## wurtzite ZnO:Sc with 4.17% cation-site substitution and 2.08% of cation sites vacant for charge compensation, stress-free, one quasi-random Zn45Sc2O48 cell, single domain
DFT-PBEsol results
remark: not checked against measurements; functionals disagree widely
piezoelectric constant e33: 1.75 C/m²

## SiC (carborundum) (P6₃mc), 1/3[1̄100](0001) slip, 4H polytype, in the glide set, with 10×10²⁰ free electrons per cm³
HSE06 on r2SCAN geometries results
remark: not checked against measurements
unstable stacking fault energy γ_usf with relaxation only normal to the slip plane: 3115 mJ/m²
generalized stacking fault energy (GSFE) at the end of the slip path, relaxed only normal to the fault plane: -41.4 mJ/m²

## Al₂O₃ film on a cation-terminated (001) In₀.₅Ga₀.₅As substrate, O atom (bonded to 2 Al at 1.73 to 1.83 Å with an angle of 131°; 4.6 Å from the defect's centre; 2.7 Å into the amorphous Al2O3 from the interface) at an As vacancy (charge +3; 1.9 Å into the In0.5Ga0.5As from the interface) in a stack
PBEsol ΔSCF on HSE06 geometries results
remark: atoms' shifts narrowly missed their lab check; one small model of the interface; the alloy is an ordered stand-in; includes a wider rearrangement of the stack; a bond of the stack has broken
screening part of the defect-induced O 1s core-level shift (same atom, with vs. without the defect): 0.01 eV

## clean (110) facet of W, tricarbonyl(cycloheptatriene)molybdenum adsorbed on a full inhibitor layer of 3-hexyne (bound by hexyne → C6H9* + ½ H2; 3.4 per nm²), less one molecule per cell,, 1.48 nm² cell
r2SCAN+rVV10 results
remark: not checked against measurements; it binds more strongly between the inhibitors
molecular adsorption energy (negative if bound): -0.77 eV